First-principles data

formula, symmetry, theory, formation energy [eV/atom]
Na3DyEr2S6, C2/m, DFT-r2SCAN, -2.15
MgNiPd6, P4/mmm, DFT-r2SCAN, -0.21